When the (11-20) surface of SnGe4Se2Te3 in R3m (6.2 Å film) is calculated with r2SCAN+SOC (remark: doubtful: it includes the strain energy of another functional's geometry), the E_surf is 0.31 J m-2.

We ran DFT-HSE06 on the (10-10) surface of Y2ZrRh3 in P-3m1 (8.2 Å film) (remark: doubtful: it includes the strain energy of another functional's geometry) and found that its E_surf is 1.34 J m-2.

When a (001)-oriented surface of Pd2Ca3As4 in C2/m (film thickness 16.1 Å) is calculated with DFT-HSE06 (remark: doubtful: it includes the strain energy of another functional's geometry), the E_surf is 0.78 J m-2.

We ran DFT-r2SCAN on the (010) surface of VIr5 in Cmmm (11.4 Å film) and found that its E_surf is 2.87 J m-2.